- VZn2N3 [Cmc2_1, No. 36]: r2SCAN+rVV10 bulk modulus 175 GPa
- Ni4ZrGe2 [P4_2/mnm, No. 136]: r2SCAN bulk modulus 185 GPa
- Ir6Th2B [Fm-3m, No. 225]: r2SCAN bulk modulus 236 GPa
- Ta2AlO6 [P2_1/c, No. 14]: r2SCAN bulk modulus 242 GPa
- lithium hafnate [C2/c, No. 15]: r2SCAN bulk modulus 115 GPa
- AuSb [Fm-3m, No. 225]: r2SCAN+rVV10 bulk modulus 100 GPa
- Tl3Sr2Li [Cm, No. 8]: r2SCAN bulk modulus 30 GPa
- In2Ca2O5 [Pnma, No. 62]: r2SCAN bulk modulus 109 GPa
- 1:2 ordered perovskite barium magnesium tantalate: r2SCAN bulk modulus 146 GPa
- NiCsI3 [P6_3/mmc, No. 194]: r2SCAN bulk modulus 13 GPa
- Bi6IO12 [R-3, No. 148]: r2SCAN+rVV10 bulk modulus 84 GPa
- BaLaSmCuO5 [Cmmm]: r2SCAN+rVV10 bulk modulus 136 GPa
- AuPd2NaSi2 [Imma, No. 74]: r2SCAN bulk modulus 113 GPa
- scandium(III) selenide [Pnma, No. 62]: r2SCAN+rVV10 bulk modulus 70 GPa
- V5Ge [P42/mmc]: r2SCAN bulk modulus 192 GPa
- SiTeS [P2_1/c, No. 14]: r2SCAN+D4 bulk modulus 17 GPa